Computed values

LAK on r2SCAN geometries predicts that an In atom (bonded to 6 O at 2.12 to 2.30 Å) in amorphous InGaZnO4 (cooled at 3 K/ps) (defect-free, quenched sample 5) (remark: such values missed their lab check, which had only other elements; a learned potential made the glass) has a ¹¹⁵In quadrupolar coupling constant C_Q of 111 MHz.